crystal & symmetry & theory & enthalpy of formation [eV/atom] \\
\hline
Nb3Ga2 & P4/mbm & r2SCAN+rVV10 & -0.5 \\
La3Cu3Bi2Sb2 & I213 & DFT-r2SCAN & -0.9 \\
Mg5HgGa2 & I4/mcm & DFT-r2SCAN & -0.1 \\
Ti6PbTe & Pm-3 & r2SCAN+rVV10 & -0.3 \\
GaAl2BO6 & Pnma & DFT-r2SCAN & -2.8 \\
Cs2AgNbSe4 & Fddd & r2SCAN+rVV10 & -1.1 \\
Cs2SnSb2 & Ibam & DFT-r2SCAN & -0.5 \\
Lu2Be2CoGaO8 & P21/c & DFT-r2SCAN & -2.8 \\
ordered Ba2GaTa0.125Nb0.875O6 & P3m1 & DFT-r2SCAN & -2.9 \\
Rb4NaLu3Ta2O12 & C2 & r2SCANh & -2.9 \\
Li3Y2GaN4 & P-3m1 & DFT-r2SCAN & -1.1 \\
SrCaCr(PO4)2 & P-1 & r2SCAN+U & -2.9 \\